[HSE06] boron nitride (BN) (F-43m, No. 216), Be(B)–Mg(B) pair, charge -1, spin 1/2, about Cs symmetry, nucleus: B with 4 N at 1.53 to 1.57 Å, 2.75 Å from the atom with the most spin, mean of 2 alike (remark: in a test radical the isotropic part was over 25% off the all-electron value): a_iso(¹¹B) = -5.44 MHz, axial part b of the boron-11 hyperfine tensor (where A∥ = a + 2b) = 0.80 MHz